glassy Ga2O3, Ga atom (bonded to 5 O; 3.68 Å from the defect) at an O vacancy (charge 0; the missing O was bonded to 3 Ga; nearest metals Ga at 1.5 Å, Ga at 1.6 Å, Ga at 2.5 Å, Ga at 3.3 Å and Ga at 3.3 Å) by LAK on r2SCAN geometries (remark: such values missed their lab check; a learned potential made the glass) → quadrupole coupling C_Q of ⁷¹Ga -20.9 MHz